Simulation summary

r2SCAN predicts that VCrMnGe in F-43m has a cell volume per atom of 12.4 Å3/atom.
r2SCAN gives SrPd5P3 in Cmcm a cell volume per atom of 17.0 Å3/atom.